| crystal | symmetry | case | functional | average in-plane stress (tensile positive) [GPa] |
|---|---|---|---|---|
| Au$_{3}$InBi | P2/m | (001) in-plane biaxial strain of -2% | GGA-PBEsol | -0.995 |